compound & symmetry & functional & absorption of a small sphere in water (400 to 700 nm) [μm²/μm³] & absorption of a small sphere in water (700 to 1350 nm) [μm²/μm³] \\
\hline
Ba2CoPtN & P4/mmm & r2SCAN & 15 & 4.5 \\
Au4 Bi2 Sb1 Sn1 & I4/mmm, no. 139 & r2SCAN+rVV10 & 6.6 & 1.7 \\
Hf2 Mg1 Pd3 & P$\bar{3}$m1, no. 164 & r2SCAN & 26 & 6.3 \\
Ta1 Ti1 V4 & F$\bar{4}$3m, no. 216 & r2SCAN & 10 & 3.7 \\
Au4 Cu1 Sc1 & P4/mmm, no. 123 & r2SCAN & 19 & 5.9 \\
Ba1 Pd2 Sb2 & P4/nmm, no. 129 & r2SCAN & 27 & 7.6 \\
ErIrGe2 & Immm & r2SCAN & 13 & 7.5 \\
LaIr6Ge6 & P6/mmm & r2SCAN & 14 & 2.9 \\
Mg1 Sn1 Sr1 & Pnma, no. 62 & r2SCAN & 10 & 1.3 \\
Ca2Cu2Sn & Immm & r2SCAN & 23 & 3.7 \\
In1 La1 Sr1 & P6$_{3}$/mmc, no. 194 & r2SCAN & 21 & 4.6 \\
Al6 La1 Zn2 & P4/mmm, no. 123 & r2SCAN & 7.0 & 2.4 \\
Ir3 Pd1 Si4 & Pm, no. 6 & r2SCAN & 8.1 & 5.6 \\
Ti4TaIn3 & I4/mmm & r2SCAN & 14 & 3.7 \\
Ca1 La1 Mg4 & Imm2, no. 44 & r2SCAN & 33 & 4.7 \\
Au1 Ba1 Ga2 & R$\bar{3}$m, no. 166 & r2SCAN & 21 & 8.5 \\
Ba1 In6 Mg1 & P4/mmm, no. 123 & r2SCAN & 13 & 4.0 \\
Ir1 Mn1 Ti1 Zn1 & F$\bar{4}$3m, no. 216 & r2SCAN & 9.5 & 4.7 \\
Ag1 Au1 Mg1 Y1 & F$\bar{4}$3m, no. 216 & r2SCAN & 34 & 3.6 \\
Ge3 Y1 & Cmcm, no. 63 & r2SCAN & 15 & 3.1 \\
Ag2 Mg1 Sr5 & I4/mcm, no. 140 & r2SCAN & 61 & 5.6 \\
HP-LaPtSn & - & r2SCAN & 13 & 3.5 \\
Au2 Ga2 Sc1 Zr1 & P$\bar{6}$m2, no. 187 & r2SCAN & 14 & 4.9 \\
Rh4 Ti1 Zn3 & I4/mmm, no. 139 & r2SCAN & 11 & 4.8 \\
Au3 Ca4 Ge1 & I4/mmm, no. 139 & r2SCAN & 38 & 3.6 \\
Hf5Ga & Cmmm & r2SCAN & 15 & 4.2 \\
HfPdIn & P-62c & r2SCAN & 13 & 3.5 \\
Ag3 Au4 Ba2 In1 & P$\bar{4}$m2, no. 115 & r2SCAN & 30 & 5.6 \\
Cu2AgZn & Pmmn & r2SCAN & 27 & 1.5 \\
La2 Ru1 Sr1 & R3m, no. 160 & r2SCAN & 18 & 6.1 \\
CaAl2Sn2 & P-3m1 & r2SCAN & 6.3 & 1.1 \\
Ba2AgZn4Al3 & P-4m2 & r2SCAN & 19 & 5.5 \\